## Ba₂Te₃Cl [Cmmm]
r2SCAN+rVV10 results
formation energy: -1.74 eV atom⁻¹